## MnP-type nickel monosilicide in Pnma, N interstitial migration, path: the lowest for long-range travel along one line
RPBE results
remark: a rival form or path lies close; not checked against measurements
lowest eigenvalue of the saddle-point elastic dipole tensor relative to the orientation-averaged ground state (positive for lattice expansion): -6.8 eV
second-largest eigenvalue of the migration dipole tensor P_sad − ⟨P_gs⟩, ground state averaged over its orientations, positive sign for dilation: 0.9 eV
max. principal value of the migration dipole tensor, transition state minus orientational average of the ground state (> 0 for expansion): 10.0 eV

## polar orthorhombic (Pca21) Hf0.5Zr0.5O2 with Al on 3.12% of the cation sites, Y on 3.12% of the cation sites and compensating vacancies on 1.56% of the O sites, stress-free, one quasi-random Hf15Zr15AlYO63 cell, uniform polarization reversal through the tetragonal structure
DFT (LDA) results
remark: the same calculation in r2SCAN+rVV10 missed its lab check; real films switch at far lower fields
ideal coercive field from the steepest point of the switching energy profile, forward: 9.0 MV/cm
E_c,int from the path's maximum slope, backward direction: 8.5 MV/cm

## Zn0.67Mg0.33O in the wurtzite structure with 4.17% of its O atoms removed without charge compensation, stress-free, one quasi-random Zn32Mg16O46 cell
DFT-r2SCAN results
remark: not checked against measurements
static dielectric constant in the c-plane, strain-clamped: 7.94
clamped static relative permittivity along the c axis: 8.96

## amorphous oxide with a metal composition of In:Ga:Zn = 5:1:3, In atom (bonded to 5 O; 3.46 Å from the defect) at interstitial H (charge -1; as H on metal; nearest metals Zn at 1.7 Å, In at 1.9 Å, In at 2.9 Å, Zn at 3.1 Å and In at 3.5 Å)
DFT-r2SCAN results
remark: not checked against measurements; a learned potential made the glass; usually not the lowest form at this charge; includes a lasting rearrangement of the glass; without the cell's charged background, about 0.2 eV higher per unit of positive charge; with the core hole its sign may differ
In 1s binding energy shift in the initial-state approximation, relative to the In mean in the pristine film: -0.23 eV
initial-state contribution to the In 1s binding energy shift, referenced to the same atom with no defect present: 0.15 eV

## Si in place of one N atom 4.8 Å below the N-terminated ε-TaN(10-11) surface
rev-vdW-DF2 results
Si height above the topmost atoms of the clean surface: -4.75 angstrom
off-site displacement of Si: 0.14 angstrom
minimum Si–Ta interatomic distance: 2.27 angstrom
Bader charge on Si: -0.39 e
maximum host-atom displacement Δr_max: 0.32 angstrom

## layered hexagonal GaN alloyed with Lu (8.33% of the cation sublattice), flat layers imposed, clamped to the wurtzite phase's (0001) plane at +3% biaxial strain, one quasi-random Ga44Lu4N48 cell
r²SCAN+rVV10 results
remark: not checked against measurements
lattice parameter a: 3.318 angstrom
c: 4.771 angstrom

## La-substituted wurtzite Al0.67Sc0.33N (2.08% cation-site substitution), stress-free, one quasi-random Al31Sc16LaN48 cell
DFT-r2SCAN results
open-circuit longitudinal sound velocity along the c axis: 8.67 km/s

## conversion of star-type C4* to CCC* by loss of C* on the (211) face of Rh, star-C4: three bare carbon atoms around a fourth
rev-vdW-DF2 results
remark: not checked against measurements
reaction energy with each species adsorbed separately: -1.23 eV

## gas-phase reaction InH2I → InH2 + I
a collision-limit estimate on PBE0-D3(BJ) results
remark: not checked against measurements
log10(k∞,max/s⁻¹) at 200 °C: -16.8
log10(k∞,max/s⁻¹) at 300 °C: -11.1
log10(k∞,max/s⁻¹) at 400 °C: -7.1

## perovskite compound GdScO3, (001) film at 0% biaxial strain, space group Pnma, pseudocubic axes a ≤ b
DFT-PBEsol results
remark: the same calculation in r2SCAN+rVV10 missed its lab check; functionals give different space groups; r2SCAN+rVV10 missed a lab check of how strain shifts anatase's soft mode
wavenumber of the soft transverse optical phonon polarised along a: 168 cm^-1
soft-mode frequency (E ∥ b): 127 cm^-1
soft TO mode frequency for E ∥ c: 168 cm^-1
a-axis soft-mode contribution normalized to the a-axis ionic dielectric constant: 0.27
soft-mode dielectric strength normalised to the sum over all polar phonons (E ∥ b): 0.61
soft-mode dielectric strength normalised to the sum over all polar phonons (E ∥ c): 0.28

## clean TiN(100) surface, tetrakis(dimethylamido)zirconium adsorbed on a full inhibitor layer of aniline (bound by aniline → C6H6N* + ½ H2; 4.5 per nm²), less one molecule per cell,, 1.78 nm² cell
transition-state theory on r²SCAN+rVV10 results
remark: not checked against measurements; with estimated vibrations
activation energy of non-dissociative desorption at 250 °C (Arrhenius): 0.66 eV
log₁₀ of the Arrhenius prefactor for desorption of the intact molecule, in s⁻¹, at 250 °C: 19.0
log10 k_des (k_des in s⁻¹) for desorption of the intact molecule at 150 °C: 11.1
log10 k_des (k_des in s⁻¹) for desorption of the intact molecule at 250 °C: 12.7

## Y:ZrO2 (polar Pca2_1, 12.5% cation substitution, adjacent cation planes ⊥ a filled in sequence, compensating vacancies on 3.12% of O sites), stress-free, Zr28Y4O62 cell, single domain, axis 1 the long one and 3 along the polarization as counted from fluorite
DFT-HSE06 results
remark: not checked against measurements; the polar phase is strongly distorted
piezoelectric tensor element e33: -0.82 C/m²
piezoelectric tensor element e31: -0.40 C/m²
piezoelectric tensor element e32: -1.08 C/m²
piezoelectric tensor element e15: 0.09 C/m²
piezoelectric tensor element e24: 1.34 C/m²

## aqueous cleavage of the B-O bond of B(OH)2-OSi(OH)3 (a cluster model of borosilicate glass) by NH2OH (by its O), 3 further explicit waters, etchant at 1 mol/L, associative path
r²SCAN-D4/SMD//B3LYP-D4 results
remark: this method missed its lab check; the change with temperature is unreliable
common logarithm of the transition-state theory (TST) rate per bond per second in 1 molar etchant at 80 °C: 4.9

## 4H-silicon carbide in P6_3mc, substitutional Cd impurity at the Si site, 4H polytype, hexagonal (h) Si site, charge -2
DFT-HSE06 results
remark: from a small supercell, whose images affect the defect strongly
Cd–C distance to the 3 nearest C neighbors: 2.13 angstrom
Cd–C bond-stretching stiffness for each of the 3 C atoms closest to Cd: 10.0 eV/Å²
4th shortest Cd–C interatomic distance: 2.15 angstrom
Cd–C stretching force constant for the 4th nearest C atom: 9.2 eV/Å²

## cyclo[C(CH2CH3)CH2CH2CH2CH](a) → cyclo[C(CH2CH3)CH2CH2CHCH](a) + H(a) step on a CoSi2(111) slab with Si termination
harmonic transition-state theory on RPBE//rev-vdW-DF2 results
log10(k_rev/s⁻¹) at 300 °C, per site at unit coverages: 3.2
log10 of the reactive sticking probability at 300 °C: -16.9

## the reaction MoO2Cl2* + H* → MoO2Cl* + HCl* on Mo(321)
harmonic transition-state theory on rev-vdW-DF2 results
remark: this method missed its lab check on barriers; probably too high; only an estimate, as no saddle converged
log10 k_fwd (s⁻¹ per site, unit coverages) at 200 °C: -12.4
log10 k_fwd (s⁻¹ per site, unit coverages) at 300 °C: -7.6
log10 k_fwd (s⁻¹ per site, unit coverages) at 400 °C: -4.2
log10(k_rev/s⁻¹) at 300 °C, per site at unit coverages: 9.8